First-principles data

ordered Hf$_{0.5}$Zr$_{0.5}$O$_{2}$ [P$\bar{4}$m2], under 2 GPa by PBE → average electron effective mass 0.87 m_0
ordered ZnSe$_{0.8}$Te$_{0.2}$ [I$\bar{4}$m2], +1.5% [110]/[001] shear strain by r²SCAN → average electron effective mass 0.12 m_0
ordered MoS$_{1.5}$Se$_{0.5}$, atomically thin sheet, uniaxial Δa/a$_{0}$ = -0.75%, with a the shortest lattice vector by GFN1-xTB (tight binding) → average electron effective mass 0.55 m_0
SnWS$_{5}$ [C2] by WC (remark: doubtful: the gap is so narrow that the bands may be inverted) → average electron effective mass 0.21 m_0